{"formula": "Al5P2As3", "sg": "#160", "case": "(11-20) surface plane, 8.0 Å slab", "xc": "PBE+D4", "remark": "doubtful: it includes the strain energy of another functional's geometry", "surface energy [J/m²]": 0.98}
{"formula": "MgTaNbO6", "sg": "P42nm", "case": "(100) surface, 9.5 Å film", "xc": "HSE06@PBE", "ionization potential [eV]": 9.16}